First-principles data

Calculations on BaCa3Pd (Pm-3m) with DFT (LDA) yield a longitudinal acoustic velocity (polycrystalline average) of 3.591 km s⁻¹, a v_t (polycrystal) of 1.885 km s⁻¹ and a Debye temperature from elastic wave velocities of 191.3 K.
With DFT-PBEsol, we obtain for GeSi3TaW (Cm) a longitudinal acoustic velocity (polycrystalline average) of 6.436 km s⁻¹, a v_t (polycrystal) of 4.014 km s⁻¹ and a Debye temperature from elastic wave velocities of 543.3 K.
Calculations on AuMoTi2 (Fm-3m) with EAM (force field) yield a longitudinal acoustic velocity (polycrystalline average) of 4.604 km s⁻¹, a v_t (polycrystal) of 1.977 km s⁻¹ and a Debye temperature from elastic wave velocities of 255.8 K.
With DFT-PBEsol, we obtain for Co2CuY2 (Immm) a longitudinal acoustic velocity (polycrystalline average) of 4.682 km s⁻¹, a v_t (polycrystal) of 2.272 km s⁻¹ and a Debye temperature from elastic wave velocities of 295.8 K.
Calculations on AsGa4P3 (Cm) with PET-OMAD-S (machine-learned potential) yield a longitudinal acoustic velocity (polycrystalline average) of 5.405 km s⁻¹, a v_t (polycrystal) of 3.066 km s⁻¹ and a Debye temperature from elastic wave velocities of 369.5 K.
With PET-OMAD-S (machine-learned potential), we obtain for Hf2RuPd (Fm-3m) a longitudinal acoustic velocity (polycrystalline average) of 4.038 km s⁻¹, a v_t (polycrystal) of 1.647 km s⁻¹ and a Debye temperature from elastic wave velocities of 215.3 K.
With DFT-PBEsol, we obtain for Sr2CuAgAl4Si2 (C2) (remark: doubtful: it relaxed to a cell whose proportions differ from the given one's by over 8%) a longitudinal acoustic velocity (polycrystalline average) of 5.678 km s⁻¹, a v_t (polycrystal) of 3.405 km s⁻¹ and a Debye temperature from elastic wave velocities of 416.3 K.
With PET-OMat-S (machine-learned potential), we obtain for IrLiNbTl (F-43m) a longitudinal acoustic velocity (polycrystalline average) of 4.234 km s⁻¹, a v_t (polycrystal) of 2.103 km s⁻¹ and a Debye temperature from elastic wave velocities of 275.9 K.
With DFT-PBEsol, we obtain for CuGaSrZn2 (Imm2) a longitudinal acoustic velocity (polycrystalline average) of 4.027 km s⁻¹, a v_t (polycrystal) of 2.105 km s⁻¹ and a Debye temperature from elastic wave velocities of 263.0 K.
With DFT-PBEsol, we obtain for AcRb2STe3Y (Pm) a longitudinal acoustic velocity (polycrystalline average) of 3.059 km s⁻¹, a v_t (polycrystal) of 1.764 km s⁻¹ and a Debye temperature from elastic wave velocities of 175.2 K.
With DFT-PBEsol, we obtain for HgNb2Rh4Zn (Cmmm) a longitudinal acoustic velocity (polycrystalline average) of 5.348 km s⁻¹, a v_t (polycrystal) of 2.654 km s⁻¹ and a Debye temperature from elastic wave velocities of 359.5 K.
Calculations on C6Co3LuSc2 (C2) with DFT-PBEsol yield a longitudinal acoustic velocity (polycrystalline average) of 7.045 km s⁻¹, a v_t (polycrystal) of 3.961 km s⁻¹ and a Debye temperature from elastic wave velocities of 599.2 K.
With DFT-PBEsol, we obtain for Al4GaSb5 (Cm) a longitudinal acoustic velocity (polycrystalline average) of 4.540 km s⁻¹, a v_t (polycrystal) of 2.559 km s⁻¹ and a Debye temperature from elastic wave velocities of 275.7 K.
With PET-OMat-S (machine-learned potential), we obtain for Y4Pd3PtBi4 (P-43m) a longitudinal acoustic velocity (polycrystalline average) of 3.735 km s⁻¹, a v_t (polycrystal) of 2.070 km s⁻¹ and a Debye temperature from elastic wave velocities of 233.2 K.
With PET-OMAD-S (machine-learned potential), we obtain for rock salt PbS a longitudinal acoustic velocity (polycrystalline average) of 3.354 km s⁻¹, a v_t (polycrystal) of 1.808 km s⁻¹ and a Debye temperature from elastic wave velocities of 203.5 K. In the lab, it shows a longitudinal speed of sound of 4080 m/s (cubic, 298 K), a transverse speed of sound of 1910 m/s (NaCl type) and a Debye temperature of 227 K (cubic, single crystal).
With SevenNet-l3i5 (machine-learned potential), we obtain for Sn3Si5GeC3 (Cm) a longitudinal acoustic velocity (polycrystalline average) of 5.468 km s⁻¹, a v_t (polycrystal) of 2.717 km s⁻¹ and a Debye temperature from elastic wave velocities of 346.1 K.